First-principles data

Compound & Space group & System & Functional & Remark & Result \\
\hline
Mn2Al3Si2(010) & Cm, No. 8 & 4.5 Å thick layer & PBEsol & doubtful: the cells may differ in a second way, such as a distortion that only some of them made, so their differences needn't come from the stated change & work function 4.37 eV \\
FeIrGa & P-62m, No. 189 & - & PET-OMat-S (machine-learned potential) & - & bulk elastic modulus 160 GPa \\
CoAuCu4Sn6(10-10) & P-3m1, No. 164 & 3.5 Å thick layer & r2SCAN & doubtful & maximum spin magnetic moment on a single atom 1.620 μ_B \\
PbSe & P-3m1, No. 164 & neutral lead-site vacancy (V_Pb), supercell size: 36 atoms, chemical potential limit: Pb-rich & HSE06 & doubtful: it includes the strain energy of another functional's geometry & energy of formation 1.78 eV \\
TiTa4Mo5(110) & P4/mmm, No. 123 & 9.0 Å thick layer & HSE06 & - & work function 4.76 eV \\
RuSn2 & I4/mcm, No. 140 & calcium on the tin site (Ca_Sn), 1 in every 16 substituted & r2SCAN+SOC & doubtful: it includes the strain energy of another functional's geometry & ΔE_sub -0.74 eV \\
Zr4AgZn & P4/mmm, No. 123 & neutral zinc on the silver site (Zn_Ag), relative to the pure elements, supercell of 24 atoms & BEEF-vdW & doubtful: it includes the strain energy of another functional's geometry & energy of formation -0.14 eV \\
Bi2WO6 & C2/m, No. 12 & - & SG4 & doubtful & me* 2.70 m_0 \\
Ca2PtAu(110) & P4/mmm, No. 123 & 7.4 Å thick layer & optB88-vdW & doubtful & N(E) within ~0.2 eV of EF 0.325 states/eV per atom \\
CaCu2Ge & P63/mmc, No. 194 & - & PBEsol & - & formation enthalpy -0.29 eV atom⁻¹ \\
BaIr8P4(110) & I4/m, No. 87 & 22.0 Å thick layer & LDA & doubtful: it includes the strain energy of another functional's geometry & surface energy σ 2.51 J/m² \\
Sn3Si2CGe4 & C2, No. 5 & - & PBEsol & - & volume per atom 22.1 A^3/atom \\